Simulation summary

B in place of one Mo atom 4.0 Å below the stepped Mo(321) surface was studied in rev-vdW-DF2 (remark: this method missed its lab check on pure metals), where its reaction energy of B-for-Mo substitution by BH3 gas, with 3/2 H2(g) and solid Mo as by-products equals 0.88 eV.